When In2O6W (P2_12_12, orthorhombic) is calculated with r2SCAN, the density is 7.61 g/cm³, the energy above competing phases is 16 meV/atom and the cohesive energy is 5.35 eV/atom.
We ran r2SCAN on Ba2O6SbYb (Fm-3m, cubic) and found that its density is 7.51 g/cm³.
We ran r2SCAN on Fe2Ru2SbSnTi2 (R-3m, rhombohedral) and found that its density is 9.16 g/cm³, its energy above competing phases is 122 meV/atom, its cohesive energy is 4.98 eV/atom and its states at Fermi level is 0.49 per eV per atom.
When C2NS2 (P2/c, monoclinic) is calculated with r²SCAN+D4, the density is 1.97 g/cm³ and the energy above competing phases is 306 meV/atom.
When BiAu3I6 (P312) is calculated with r²SCAN+rVV10, the density is 7.00 g/cm³ and the cohesive energy is 2.46 eV/atom.
When Co2Cs2O5 (Cmc2_1, orthorhombic) is calculated with r²SCAN+U, the density is 4.37 g/cm³ and the energy above competing phases is 87 meV/atom.
We ran r2SCAN on AlAs2K3O6 (P-3m1, trigonal) and found that its density is 3.63 g/cm³, its energy above competing phases is 94 meV/atom and its cohesive energy is 4.38 eV/atom.
In the lab, LuTaO4 (phase not stated) shows a density of 9.75 g/cm³. When LuTaO4 (P21212) is calculated with r2SCAN, the density is 9.24 g/cm³ and the cohesive energy is 7.33 eV/atom.
When TiCuAl (Amm2) (no spin) is calculated with r2SCAN, the density is 5.32 g/cm³, the cohesive energy is 4.35 eV/atom and the states at Fermi level is 1.305 per eV per atom.
When L21 InPd2U is calculated with r2SCAN, the density is 11.67 g/cm³, the energy above competing phases is 34 meV/atom, the cohesive energy is 4.54 eV/atom and the states at Fermi level is 1.16 per eV per atom.
We ran r²SCAN+U on Na3Ni4O8 (P1, triclinic) and found that its density is 4.67 g/cm³ and its energy above competing phases is 7 meV/atom.
When CaGaH6Na (F-43m, cubic) is calculated with r2SCAN, the density is 2.56 g/cm³, the energy above competing phases is 126 meV/atom and the cohesive energy is 2.43 eV/atom.